First-principles data

| formula | system | functional | remark | mean static permittivity | static permittivity normal to the film | static permittivity along a | static permittivity along b | static permittivity along c |
|---|---|---|---|---|---|---|---|---|
| perovskite CaZrO3 | (001) film at -1% biaxial strain, space group P21/m, pseudocubic axes a ≤ b, single domain at 0 K and fixed strain | DFT (PBEsol) | not checked against measurements | 37.8 | 35.9 | 27.7 | 49.8 | 35.9 |